[HSE06] (001)-oriented O2 Rb1 Sb1 surface [C2/c], 7.0 Å thick layer: average distance from each atom to its closest neighbor = 2.161 angstrom, film thickness measured between the outermost atomic centers = 5.230 angstrom, min. internuclear distance = 1.872 angstrom
[r2SCAN+D3(BJ)] La1 O6 Y3 [R3], Hf_{La}, 1 out of 4: cell spin magnetic moment = 1 μB, largest local spin magnetic moment μ_spin = 0.158 μB
[r2SCAN+rVV10] β-GaS [P63/mmc], Re substituting for S, 1 in 16: lattice parameter along the a axis = 3.586 angstrom, lattice parameter c = 14.97 angstrom, average bond length at the dopant site (3 nearest neighbors) = 2.550 angstrom, change in cell volume per atom = -3.175 %
[PBEsol] (010)-oriented Ge3 Ni1 Pt5 surface [Amm2], 17.3 Å thick layer: work function Φ = 5.09 eV
[PBEsol] (11-20)-oriented ordered Sn0.2Ge0.8S0.6Te0.4 surface [R3m], 6.0 Å thick layer: E_surf = 0.39 J/m^2
[HSE06] Ga1 Ni2 Sc4 Zn1 [R-3m]: D(E) averaged from about 0.4 eV below to about 0.4 eV above EF = 0.519 states/eV per atom
[r²SCAN] Ca1 Y8 [I4/mmm]: lattice parameter along the a axis = 10.90 angstrom, lattice parameter c = 5.153 angstrom, crystal density = 4.075 g/cm^3, average distance from each atom to its closest neighbor = 3.536 angstrom, min. internuclear distance = 3.515 angstrom
[r²SCAN] YLuS3 [Cmcm], (110) surface, 7.1 Å film: E_surf = 1.03 J/m^2
[PET-OMat-S (machine-learned potential)] (110)-oriented Co2 Ti3 surface [P4/mmm], 8.3 Å thick layer: E_surf = 1.64 J/m^2
[r²SCAN] B1 Co2 [I4/mcm], N_{B}, 1 out of 8: lattice parameter along the a axis = 4.902 angstrom, lattice parameter c = 4.309 angstrom, average bond length at the dopant site (10 nearest neighbors) = 2.149 angstrom, change in cell volume per atom = 0.348 %
[PBEsol+DMFT] Ge1 Si5 V1 W2 [I4mm], Ta_{V}, 1 out of 4: largest local d moment surviving at long times in the paramagnet = 0.165 μB, instantaneous d-shell moment (maximum over sites) = 1.838 μB
[r2SCAN+SOC] Al1 Au3 Y4 [Pmm2], Cu_{Au} (site 1 of 3), 1 out of 12: D(E) averaged from about 0.4 eV below to about 0.4 eV above EF = 0.748 states/eV per atom
[HSE06+D3] Al1 In1 Se5 [Cc]: calculated band gap = 2.29 eV
[PBEsol] HfGeO4 [P21212]: lowest zone-center optical phonon frequency (negative if imaginary) = 102.8 1/cm, average ε∞ = 4.828, polarization-averaged long-wavelength refractive index = 2.197
[PBEsol] Au3 Sn4 U3 [I-43d] (remark: not the ground state): D(E) averaged from about 0.4 eV below to about 0.4 eV above EF = 2.177 states/eV per atom, spin polarization near the Fermi level = 76.65 %, largest local spin magnetic moment μ_spin = 1.712 μB
[HSE06] As1 Ga7 P6 [Cm], S_{P} (site 4 of 6), 1 out of 12: calculated widest band gap in the vicinity of the Fermi level = 1.958 eV, calculated E_LUMO − E_HOMO = 0.000 eV
[HSE06] Al2 Ti1 V1 [I4/mmm], neutral Ti_{V}, 36-atom supercell, referenced to the pure elements (remark: doubtful: it includes the strain energy of another functional's geometry): energy of formation = -0.12 eV
[HSE06] (11-20)-oriented Bi1 Ca1 I6 K1 surface [P312], 15.8 Å thick layer: average distance from each atom to its closest neighbor = 3.080 angstrom, film thickness measured between the outermost atomic centers = 15.11 angstrom, min. internuclear distance = 2.910 angstrom
[LDA] Al1 Nb6 W1 [Pm-3]: D(E) averaged from about 0.4 eV below to about 0.4 eV above EF = 0.840 states/eV per atom
[rMS-RPBEl] C1 Ga1 Nb3 [Cmcm], neutral v_{Nb} (15-fold site), 30-atom supercell, referenced to the pure elements (remark: doubtful: it includes the strain energy of another functional's geometry): energy of formation = 3.95 eV
[HSE06] Pb4 Se1 Sn1 Te4 [R-3m], Ga_{Sn}, 1 out of 4: substitution energy = 0.61 eV
[r²SCAN] (100)-oriented Ir1 Ni1 surface [I41/amd], 3.6 Å thick layer: work function Φ = 5.30 eV
[SevenNet-0 (machine-learned potential)] (11-20)-oriented Ru4 Ti3 W1 surface [R-3m], 6.5 Å thick layer: E_surf = 1.85 J/m^2
[r²SCAN] β-BeH2O2, Au_{Be}, 1 out of 8: lattice parameter along the a axis = 4.563 angstrom, unit-cell parameter b = 4.906 angstrom, lattice parameter c = 7.100 angstrom, average bond length at the dopant site (4 nearest neighbors) = 2.169 angstrom, change in cell volume per atom = 9.296 %
[HISS] (11-20)-oriented ordered In0.4Al0.6P0.6Sb0.4 surface [R3m], 6.2 Å thick layer: calculated band gap = 0.94 eV
[r²SCAN] (110)-oriented Pt3 Ru1 Y4 surface [P4/mmm], 7.3 Å thick layer (remark: doubtful): D(E) averaged from about 0.2 eV below to about 0.2 eV above EF = 0.758 states/eV per atom
[LDA] Ta2NbWC2 [P3m1], (11-20) surface, 7.7 Å film: D(E) averaged from about 0.2 eV below to about 0.2 eV above EF = 0.712 states/eV per atom
[PET-OMAD-S (machine-learned potential)] Al8N2P4SbAs [Fmm2]: speed of sound (longitudinal, polycrystalline) = 6.657 km/s, S-wave velocity of the polycrystalline material = 3.476 km/s, θD from elastic constants = 438.4 K
[HSE06] Hg1 Rb6 S4 [P63mc], N_{S} (8-fold site), 1 out of 16 (remark: doubtful: it includes the strain energy of another functional's geometry): substitution energy = 5.14 eV
[PBEsol] Mg1 Pt1 Sc1, (001) slab, film thickness ~8 Å, plane indexed on the ordered lattice, Hf replacing the outermost Sc atoms: D(E) averaged from about 0.2 eV below to about 0.2 eV above EF = 0.813 states/eV per atom
[r²SCAN] W2Co3Ni3 [R32], (10-10) surface, 5.8 Å film: average distance from each atom to its closest neighbor = 2.385 angstrom, film thickness measured between the outermost atomic centers = 4.814 angstrom, min. internuclear distance = 2.291 angstrom
[PET-MAD-S 1.6 (machine-learned potential)] Ga5NP4 [Imm2]: θD from elastic constants = 453.9 K